{"compound": "As4SeS", "space_group": "P-3m1", "method": "DFT (LDA)", "average DOS within approximately ±0.4 eV of the Fermi level [states/eV per atom]": 0.384}
{"compound": "CaRuO3", "space_group": "Pnma", "system": "+0.8% uniaxial strain along [100]", "method": "DFT-PBEsol", "average DOS within approximately ±0.4 eV of the Fermi level [states/eV per atom]": 0.670, "spin polarization around the Fermi energy [%]": -13.23, "max. atomic spin moment ms [μ_B]": 0.626, "energy relative to the unstrained structure [meV atom⁻¹]": 0.353, "longitudinal stress in uniaxial tension (+) or compression (−) [GPa]": 1.334}